First-principles data

PBEsol gives V3SiC in Pnma, no. 62 a formation energy of -0.67 eV/atom.
PET-OMat-S (machine-learned potential) predicts that La2FeCoCGe2 in Cm has a formation energy of -0.59 eV/atom.
PET-OMAD-S (machine-learned potential) predicts that LaAuIn in Pnma has a formation energy of -0.77 eV/atom.
r2SCAN predicts that La3AuAl3Si2 in P-62m, no. 189 has a formation energy of -0.67 eV/atom.
PBEsol gives TiNb3Ga2 in Cmmm a formation energy of -0.30 eV/atom.
AM05 gives Hg8S6TeSe in Pm, no. 6 (remark: doubtful: it includes the strain energy of another functional's geometry) a formation energy of -0.14 eV/atom.
MACE-MPA-0+D3(BJ) (machine-learned potential) gives Sc2AgAuSn2S8 in Imm2, no. 44 a formation energy of -0.97 eV/atom.
OFR2 predicts that Ag5SnSe6 in C2/m, no. 12 (remark: doubtful: it includes the strain energy of another functional's geometry) has a formation energy of -0.17 eV/atom.
r2SCAN gives La2Pt8Cu2Al3Ga in Pm, no. 6 a formation energy of -0.93 eV/atom.
r²SCAN+SOC gives WMo2Si6 in Fmmm, no. 69 a formation energy of -0.41 eV/atom.
PBEsol gives Ba2MoW5Se6 in Pm, no. 6 a formation energy of -0.67 eV/atom.
AM05 gives MgLaAu2Zn2 in P-3m1, no. 164 (remark: doubtful: it includes the strain energy of another functional's geometry) a formation energy of -0.49 eV/atom.